PBEsol run on GaCu2Ca2, film with its surfaces parallel to the (100) planes, roughly 8 angstroms thick finished: a = 5.316 angstrom, unit-cell parameter b = 8.887 angstrom, ⟨d_NN⟩ = 2.663 angstrom, z_max − z_min of the atomic positions = 6.590 angstrom
r²SCAN run on Y8C4Bi (C2/m) finished: a = 17.55 angstrom, unit-cell parameter b = 3.647 angstrom, unit-cell parameter c = 11.97 angstrom
r2SCAN+D3(BJ) run on Ta2SnTe6 (P-1, triclinic) finished: a = 3.760 angstrom, unit-cell parameter b = 8.127 angstrom, unit-cell parameter c = 9.078 angstrom, ρ_calc = 7.907 g/cm^3, ⟨d_NN⟩ = 2.817 angstrom, average nearest-neighbor distance around Sn (CN = 6) = 2.939 angstrom
PBEsol run on NiRu2Mo, film with its surfaces parallel to the (100) planes, ~8 Å thick ({11-20} of the parent hexagonal lattice) finished: a = 4.598 angstrom, unit-cell parameter b = 8.420 angstrom, ⟨d_NN⟩ = 2.523 angstrom, z_max − z_min of the atomic positions = 6.586 angstrom